Calculated properties

1. Si2Ge3C [Imm2, no. 44]: DFT (PBEsol) bulk modulus K 100 GPa
2. YCo [P2_1/m, no. 11]: PBEsol+DMFT largest long-lived d-shell local moment in the paramagnetic state 0.257 μ_B, largest instantaneous d-shell magnetic moment 1.461 μ_B, mass enhancement m*/m 1.413
3. ScZrRuPt [F-43m, no. 216], biaxially strained by +2% in the (001) plane: r2SCAN meta-GGA lowest Γ-point phonon frequency excluding acoustic modes (imaginary reported as negative) 108.3 1/cm
4. Cd3Hg3Se2Te3S [Cm]: HSE12 theoretical VBM–CBM gap 0.9 eV